* CH₃CNCH₂ on the (101) face of Al/Cu-terminated θ-CuAl₂: optB88-vdW//rev-vdW-DF2 (remark: the same calculation in rev-vdW-DF2 missed its lab check) formation energy (against CH4(g), NH3(g) and H2(g)) 3.10 eV
* an O vacancy near the interface of amorphous Al2O3 on monolayer WSe2, 4.9 Å into the amorphous Al2O3 from interface 2, at a site bonded to 3 Al, Fermi level at the VBM of monolayer WSe2, against O2 molecules: r2SCAN+rVV10 (remark: one site in one model; not checked against measurements) formation energy (charge +1) 5.61 eV, formation energy (charge 0) 6.12 eV